Simulation summary

## L10 ZnPt, on the lattice of MnPt
hybrid DFT (HSE06) results
calculated band gap: 0.00 eV

## tetragonal Sr<sub>4</sub>Sb<sub>2</sub>O (space group I4mm), -1% uniaxial strain along [001]
MN12-SX results
calculated band gap: 1.62 eV

## stannite Cu2CdSiTe4 (space group I-42m)
GW (G0W0 from HSE06) results
calculated band gap: 1.24 eV

## trigonal RbLiCdS<sub>2</sub> (space group P3m1)
DFT-PBEsol results
calculated band gap: 1.53 eV

## Cd4In6O12Te (space group I-43m)
DFT-PBEsol results
calculated band gap: 0.82 eV

## rhombohedral NiGeSb (space group R-3m)
PBEsol+DMFT results
calculated band gap: 0.00 eV

## CaNi2Si (space group P63/mmc)
DFT (r2SCAN) results
calculated band gap: 0.00 eV

## orthorhombic indium monosulfide (space group Pnnm), +1% biaxial strain in the (001) plane
B1WC results
calculated band gap: 2.22 eV
expt.: unstrained InS (β, orthorhombic, Pnnm): band gap = 2.07 eV (indirect)

## trigonal CsKSeS (space group P3m1)
DFT (r2SCAN) results
calculated band gap: 1.46 eV

## orthorhombic InAlSb<sub>2</sub> (space group Pmm2)
B1WC results
calculated band gap: 1.20 eV

## CF5NS2 (space group P-1), at 1 GPa
OFR2 results
calculated band gap: 3.21 eV

## orthorhombic Pb<sub>3</sub>SnTe<sub>4</sub> (space group Cmmm)
GW (G0W0 from r²SCAN) results
calculated band gap: 0.58 eV

## tetragonal PdB (space group I4/mmm)
DFT-PBEsol results
calculated band gap: 0.00 eV

## trigonal Pt<sub>2</sub>Zn<sub>2</sub>Si (space group P-3m1)
BLYP results
remark: doubtful: it relaxed to a cell whose proportions differ from the given one's by over 8%
calculated band gap: 0.00 eV

## tetragonal InP<sub>2</sub>O<sub>4</sub>Br (space group P4/mmm)
DFT-PBEsol results
calculated band gap: 0.00 eV

## monoclinic La<sub>4</sub>N<sub>2</sub>S<sub>3</sub> (space group C2/c), +1.5% uniaxial strain along [010]
hybrid DFT (HSE06) results
calculated band gap: 2.58 eV